With DFT-PBEsol, we obtain for a (100) slab of orthorhombic AsGa2InP2 (space group Imm2) (film 6.1 angstroms in thickness) an ionization potential of 5.2 eV. With DFT (LDA), we obtain for a (111) slab of L12 Fe3Ge (film 6.3 angstroms in thickness) a largest local magnetic moment (spin contribution) of 2.480 μ_B. With DFT-PBE, we obtain for a (11-20) slab of rhombohedral AuCrS2 (space group R-3m) (film 7.1 angstroms in thickness) an E_surf of 0.6 J/m². Calculations on a sheet of HfZrSn2S8 (space group Pm) (1 layer) with optB88-vdW yield an E_vac − E_CBM of 5.5 eV.